Calculated properties

According to rev-vdW-DF2//r2SCAN+rVV10, the reaction Mo(CO)6 → Mo(CO)5* + CO* at a full inhibitor layer of bis(dimethylamino)dimethylsilane (bound by SiMe2(NMe2)2 → SiC4H12N* + C2H6N*; 1.3 per nm²), less one molecule per cell, on clean W(110) (in-plane cell area 1.48 nm²) (remark: not checked against measurements) has a reaction energy to the adsorbed products, relative to the separated reactants of -5.02 eV.